Calculations on Al at the Σ9 (221)[1-10] symmetric tilt grain boundary in fcc Ir (substitutional solute on the Ir site, 1.13 atoms nm⁻²) with PBEsol + spin-orbit coupling + Landauer transport (remark: the same calculation in r2SCAN missed its lab check on pure metals' clean boundaries; may not be converged) yield a specific resistance added to the clean boundary's of 0.086 fΩ m², a specific resistance of 0.757 fΩ m², a mean electron reflection probability of 58.6 % and a Landauer conductance per area of 0.7745 ×10¹⁵ S/m².

With HSE06, we obtain for an N vacancy near the interface of Si3N4 on Si(111) (5.1 Å into the amorphous Si3N4 from interface 2, at a site bonded to 3 Si) (remark: one site in one model; this method missed its lab check) an isotropic Si-29 hyperfine coupling of the atom with the most spin (charge state 0) of -683.7 MHz.

With LAK on r2SCAN geometries, we obtain for an O atom (bonded to 1 In and 2 Ga; 3.08 Å from the defect) at interstitial H (charge -1; as H on metal; nearest metals Zn at 1.7 Å, Ga at 1.9 Å, Ga at 2.5 Å, Ga at 2.8 Å and Zn at 3.1 Å) in amorphous phase of In-Ga-Zn-O with 1:2:1 cation stoichiometry (remark: such values missed their lab check; a learned potential made the glass; usually not the lowest form at this charge; includes a lasting rearrangement of the glass) a quadrupole coupling C_Q of ¹⁷O of 5.32 MHz.

With r2SCAN+rVV10, we obtain for a free-standing Hf0.5Zr0.5O2 slab (parent phase: polar orthorhombic Pca21, orientation: (001), cation layers: 6) (polarization along c, Hf and Zr on alternating planes, (1×2) surface cell of 53 Å² with 1 extra F⁻ on the positive side and 1 F on O sites on the negative side) (remark: not checked against measurements) a mean bond length of F bound to 2 cations (at the polarization's positive face) of 2.13 Å, a mean Bader charge of F bound to 2 cations (at the polarization's positive face) of -0.75 e, a mean bond length of O bound to 2 cations (at the polarization's positive face) of 1.97 Å, a mean Bader charge of O bound to 2 cations (at the polarization's positive face) of -1.23 e, a mean bond length of O bound to 3 cations (at the polarization's positive face) of 2.13 Å and a mean Bader charge of O bound to 3 cations (at the polarization's positive face) of -1.35 e.

With r²SCAN, we obtain for a freestanding 1.75 nm thick membrane with (0001) surface orientation, made of MoP [P-6m2, no. 187] (11 atomic layers, Mo-terminated on both sides, ordered O adlayer of 5.5 atoms/nm² on the top surface) a density of states at the Fermi level (per atom of the conductor) of 0.421 states/(eV atom).

With ωB97X-D3(BJ), we obtain for gaseous SbS (name: antimony monosulfide) a Sb-S distance of 2.181 Å.

Calculations on a ligand-transfer intermediate in the gas-phase reaction BCl3 + AlH3 → BHCl2 + AlH2Cl (singlet state, after bond formation but before bond cleavage) with ωB97X-D3(BJ) yield an entropy at 298 K and 1 bar relative to the separated reactants of -136.5 J/(mol K), a B-Al distance (additional bond between the two reactants) of 2.48 Å, a B-Al Mayer bond order (additional bond between the two reactants) of 0.19 and a total Hirshfeld charge on the first reactant's atoms of -0.13 e.

Calculations on a single Mo adatom on Cu(100) with Mo in a quarter of its top layer with RPBE (remark: not checked against measurements; the program warned about an electronic state; the added element's arrangement is assumed) yield a hopping diffusion barrier in the easiest direction of 1.099 eV.